Formula, Symmetry, Theory, Remark, Mixing energy relative to BeSe and MnSe in the F-43m structure [meV per atom]
MnBeSe2, P-4m2, SCAN, doubtful: it includes the strain energy of another functional's geometry, 45.72